Computed values

PBEsol ΔSCF on r2SCAN+rVV10 geometries run on monoclinic HfO₂(-111) hydroxylated to 2.3 bridged and 2.3 terminal OH groups/nm², C atom (in C6H14O2Ti; bonded to 3 H and C; 3.6 Å above the adsorbate-free surface's top heavy atom; one of 2 alike) of the adsorbed product of the step O-H* + O-Ti(OiPr)3* → (O)2Ti(OiPr)2* + iPrOH (earlier: Ti(OiPr)4 binds at O-H and loses OiPr as iPrOH), adsorbed at a surface density of 0.76 × 10¹⁴ per cm² (remark: not checked against measurements; the product may have lower forms) finished: core-level C 1s binding-energy shift (relative to C bonded to 3 H and C in gaseous Ti(OiPr)4) = -0.18 eV
r2SCAN ΔSCF on r2SCAN+rVV10 geometries run on α-cristobalite SiO₂(101) slab with single (Q3) silanols at a coverage of 4.9 nm⁻², C atom (in C6H15O6Si; bonded to 2 H, O and C; one of 2 alike) of the adsorbed product of the step O-Si(OEt)3* + O3 → O-Si(OEt)2(OCHMe-OOOH)* (earlier: Si(OEt)4 binds at O-H and loses OEt as EtOH), adsorbed at a surface density of 0.61 × 10¹⁴ per cm² (remark: not checked against measurements; the product may have lower forms) finished: core-level C 1s binding-energy shift (relative to C bonded to 2 H, O and C in gaseous Si(OEt)4) = 0.37 eV, initial-state part of the C 1s shift (relative to C bonded to 2 H, O and C in gaseous Si(OEt)4) = 0.98 eV, final-state (screening) part of the C 1s shift (relative to C bonded to 2 H, O and C in gaseous Si(OEt)4) = -0.61 eV
r2SCAN ΔSCF on HSE06 geometries run on 4H-SiC(11-20) with an overlayer of SiO₂, C atom (bonded to 1 H at 1.10 Å and 3 Si at 1.85 to 1.86 Å; bonded to the added H; 0.7 Å into the 4H-SiC from the interface) at a Si vacancy with added 2 H (charge -1; spin moment 1 μB; 2.1 Å into the 4H-SiC from the interface) in a stack (remark: atoms' shifts narrowly missed their lab check; one small model of the interface; the mean of any spin-split line) finished: core-level C 1s binding-energy shift (relative to the mean line inside the 4H-SiC without the defect) = -0.47 eV
PBEsol ΔSCF on r2SCAN+rVV10 geometries run on clean (10-10)-oriented AlN surface, C atom (bonded to H, 2 C and N; one of 2 alike) of intact adsorbed SiH3(NiPr2), adsorbed at a surface density of 1.08 × 10¹⁴ per cm² (remark: not checked against measurements; at best metastable, as a reacted form is lower) finished: core-level C 1s binding-energy shift (relative to C bonded to H, N and 2 C in gaseous SiH3(NiPr2)) = -0.03 eV
r2SCAN ΔSCF on r2SCAN+rVV10 geometries run on O-covered Mo(110) (0.50 ML, threefold sites, 2×1), C atom (in C12H10Co2O6; bonded to 3 C and Co) of reacted dicobalt hexacarbonyl tert-butylacetylene (rearranged), adsorbed at a surface density of 0.55 × 10¹⁴ per cm² (remark: not checked against measurements; other products may be lower) finished: core-level C 1s binding-energy shift (relative to C bonded to 2 C and 2 Co in gaseous CCTBA, after adding the adsorbate-free surface's work function) = -0.77 eV, initial-state part of the C 1s shift (relative to C bonded to 2 C and 2 Co in gaseous CCTBA, after adding the adsorbate-free surface's work function) = 0.58 eV, final-state (screening) part of the C 1s shift (relative to C bonded to 2 C and 2 Co in gaseous CCTBA, after adding the adsorbate-free surface's work function) = -1.35 eV
r2SCAN ΔSCF on r2SCAN+rVV10 geometries run on Pt(111)-(2×2)-O (θ = 1/4, fcc sites), C atom (in C8H10O2Ru; bonded to 3 C and Ru; one of 2 alike) of the adsorbed product of the step Ru(dmbd)(CO)3 → Ru(dmbd)(CO)2* + CO* (dmbd = 2,3-dimethylbutadiene), adsorbed at a surface density of 0.94 × 10¹⁴ per cm² (remark: not checked against measurements; the program warned about the relaxation's electronic state; the product may have lower forms) finished: core-level C 1s binding-energy shift (relative to C bonded to 3 C and Ru in gaseous Ru(dmbd)(CO)3, after adding the adsorbate-free surface's work function) = -0.45 eV, initial-state part of the C 1s shift (relative to C bonded to 3 C and Ru in gaseous Ru(dmbd)(CO)3, after adding the adsorbate-free surface's work function) = 1.49 eV, final-state (screening) part of the C 1s shift (relative to C bonded to 3 C and Ru in gaseous Ru(dmbd)(CO)3, after adding the adsorbate-free surface's work function) = -1.94 eV
PBEsol ΔSCF on r2SCAN+rVV10 geometries run on Si₀.₅Ge₀.₅(100)-(2×1):H with one H per dimer atom, C atom (in C5H3F6O2; bonded to 3 F and C; one of 2 alike) of reacted hexafluoroacetylacetone (enol) (turned into C5H3F6O2 (with H from the slab, on Si)), adsorbed at a surface density of 0.82 × 10¹⁴ per cm² (remark: not checked against measurements; one random arrangement of the alloy; other products may be lower) finished: core-level C 1s binding-energy shift (relative to C bonded to 3 F and C in gaseous Hhfac, a mean over 2 such atoms) = -1.93 eV
PBEsol ΔSCF on r2SCAN+rVV10 geometries run on ZrO₂(001) (monoclinic, hydroxylated, bridging OH at 7.5 nm⁻²), C atom (in C6H17HfN2O; bonded to 3 H and C; one of 2 alike) of the adsorbed product of the step O-Hf(NEtMe)3* + H2O → O-Hf(NEtMe)2(OH)* + HNEtMe (earlier: Hf(NEtMe)4 binds at O-H and loses NEtMe as HNEtMe), adsorbed at a surface density of 0.93 × 10¹⁴ per cm² (remark: not checked against measurements; the product may have lower forms) finished: core-level C 1s binding-energy shift (relative to C bonded to 3 H and C in gaseous Hf(NEtMe)4) = -0.66 eV